When MoF6 adsorbed on amorphous Si₃N₄ film surface with NH₂ and NH site densities of 4.3 and 4.3 nm⁻², respectively (1.16 nm² supercell, gas pressure 10 Pa) is calculated with transition-state theory on HSE06-D3(BJ)//r2SCAN+rVV10 (remark: not checked against measurements; one patch of a glass that a learned potential made; the slab has a lower form), the log10 of the equilibrium fractional coverage by the intact molecule, ignoring reactions (250 °C) is -3.6. We ran transition-state theory on rev-vdW-DF2//r2SCAN+rVV10 on tris(acetylacetonato)iridium adsorbed on a full inhibitor layer of (dimethylamino)trimethylsilane (bound by SiMe3(NMe2) + H* → SiC3H9* + C2H7N; 2.8 per nm²), less one molecule per cell, on amorphous SiO₂ with 4.1 OH/nm² (1.45 nm² supercell, gas pressure 10 Pa) (remark: not checked against measurements; one patch of a glass that a learned potential made; the slab has a lower form; with estimated vibrations) and found that its log10 of the equilibrium fractional coverage by the intact molecule, ignoring reactions (250 °C) is -9.3. We ran transition-state theory on optB88-vdW//r2SCAN+rVV10 on bis(ethylcyclopentadienyl)ruthenium adsorbed on chlorinated monoclinic HfO2(-111), with 2.3 terminal Cl and 6.9 bridging Cl per nm² (1.31 nm² cell, gas at 10 Pa) (remark: not checked against measurements; includes the strain of a crowded layer) and found that its log10 of the equilibrium fractional coverage by the intact molecule, ignoring reactions (250 °C) is -5.9. When HfCl4 adsorbed on a full inhibitor layer of butylamine (bound by BuNH2 → C4H10N* + ½ H2; 6.1 per nm²), less one molecule per cell, on bare W(110) slab (1.48 nm² supercell, gas pressure 10 Pa) is calculated with transition-state theory on r2SCAN+rVV10 (remark: not checked against measurements; with estimated vibrations), the log10 of the equilibrium fractional coverage by the intact molecule, ignoring reactions (250 °C) is -9.3. When Mo(CO)6 adsorbed on a full inhibitor layer of butyltrihydroxysilane (bound by Si(nBu)(OH)3 + OH* → SiC4H11O3* + H2O; 3.6 per nm²), less one molecule per cell, on amorphous Al₂O₃ with 7.2 OH/nm² (1.11 nm² supercell, gas pressure 10 Pa) is calculated with transition-state theory on optB88-vdW//r2SCAN+rVV10 (remark: not checked against measurements; one patch of a glass that a learned potential made; the reference layer relaxed to a lower form; the slab has a lower form; with estimated vibrations), the log10 of the equilibrium fractional coverage by the intact molecule, ignoring reactions (250 °C) is -4.4. We ran transition-state theory on r2SCAN+rVV10 on tricarbonyl(trimethylenemethane)ruthenium adsorbed on a full inhibitor layer of thiophene (bound by thiophene → C4H4S*; 2.5 per nm²), less one molecule per cell, on bare Ru(0001) slab (1.57 nm² supercell, gas pressure 10 Pa) (remark: not checked against measurements; it binds more strongly between the inhibitors; with estimated vibrations) and found that its log10 of the equilibrium fractional coverage by the intact molecule, ignoring reactions (250 °C) is -6.3.